{"compound": "PtS2Se2Sn", "space_group": "Pm", "method": "HSE06@PBE", "calculated energy band gap [eV]": 0.73}
{"compound": "Al5PAs3Sb", "space_group": "Imm2", "system": "(010) surface, 8.2 Å film", "method": "HSE06 hybrid DFT", "calculated energy band gap [eV]": 1.45}